DFT results

Compound, Symmetry, Functional, Volume [Å³/atom]
trigonal NaCuBrI, P3m1, PET-OMat-S (machine-learned potential), 31.7